DFT results

Formula, Space group, Functional, m*_DOS (electrons) [m_e], Effective density of states at the conduction band edge at 300 K [cm^-3], Energy separation between the two lowest conduction bands [eV], Hole effective mass m_h* [m_e], Hole density-of-states effective mass [m_e], N_V (300 K) [cm^-3]
KCO2N5, P21/c, r2SCAN, 13, 1.2e+21, 0.00, 11, 13, 1.1e+21
Ag2CuAsS4, I-4, r2SCAN, 0.14, 1.3e+18, 1.59, 0.94, 3.5, 1.7e+20